First-principles data

Ba4Zr3TiO12 (space group Im-3m, #229) | r2SCAN+rVV10 | compression modulus: 165 GPa
Y2NiInSn5 (space group Amm2, #38) | r2SCAN | compression modulus: 69 GPa